We ran QSGW with the vertex on cubic BaPbMgTeO6 (F-43m) and found that its band gap by QSGW with the vertex is 5.40 eV and its least direct gap by QSGW with the vertex is 5.40 eV. We ran QSGW with the vertex on half-Heusler ZrRuTe and found that its band gap by QSGW with the vertex is 1.57 eV and its least direct gap by QSGW with the vertex is 1.57 eV.